Calculated properties

a-SiO$_{2}$ surface at a coverage of 4.1 OH/nm², band of the antisymmetric C-H stretch of CH3 bonded to N (the higher in wavenumber of 2 such; one mode per cell) at the reacting site after the step O-H* + (O)2Hf(NEtMe)2* → (O)3Hf(NEtMe)* + HNEtMe (earlier: Hf(NEtMe)4 binds at O-H and loses NEtMe as HNEtMe, then the grafted group loses NEtMe as HNEtMe to another O-H), lateral cell size 1.5 nm² | DFT (PBEsol) (remark: not checked against measurements; one small patch, and a learned potential made the glass; the product may have lower forms; rough, from few k-points) | infrared intensity per cell, sum of the two in-plane polarizations: 5.5 km/mol
ligand exchange reaction [Cu(H$_{2}$O)$_{6}$]²⁺ + C$_{7}$H$_{6}$N$_{2}$ → [Cu(C$_{7}$H$_{6}$N$_{2}$)(H$_{2}$O)$_{5}$]²⁺ + H$_{2}$O in water, ligand, in any protonation state: benzimidazole | ωB97M-V/SMD//B3LYP-D4 with no outer waters (remark: this method missed its lab check; the method's mean absolute error on like measurements is 9.3 log units) | log10 of the stability constant at 25 °C: 4.9 | standard Gibbs free energy change for the reaction at 25 °C: -28.1 kJ/mol
a-In–Ga–Zn–O with cation ratio In:Ga:Zn = 1:3:6, In atom (bonded to 5 O; 3.17 Å from the defect) at an O vacancy holding two H (charge +2; as one H on metal and a hydroxyl; the missing O was bonded to 3 In and 1 Zn; nearest metals In at 2.2 Å, In at 2.4 Å, Zn at 2.5 Å, In at 3.1 Å and In at 3.2 Å) | r2SCAN meta-GGA (remark: not checked against measurements; a learned potential made the glass; without the cell's charged background, about 0.2 eV higher per unit of positive charge; with the core hole its sign may differ) | initial-state In 1s core-level shift (CLS) from the mean In binding energy in the defect-free film: 0.08 eV | initial-state chemical shift of the In 1s XPS binding energy from the same atom's defect-free value: 0.20 eV
BH$_{3}$* dissociation to BH$_{2}$* + H* on (CH$_{3}$)$_{3}$CN/Mo(321) with 3.0 (CH$_{3}$)$_{3}$CN species/nm², simulation cell of 1.67 nm² in the surface plane | rev-vdW-DF2 (remark: the layer has a lower arrangement that the search missed; counts from the reactant's rearranged layer; the search may have missed a lower arrangement of the layer) | length of the breaking B-H bond in the transition state: 1.67 angstrom | ν$_{imag}$ of the transition state (magnitude, slab frozen): 455 1/cm | q$_{ads}$(TS), net Bader charge: -0.95 e | zero-point energy correction to the forward activation energy: -0.04 eV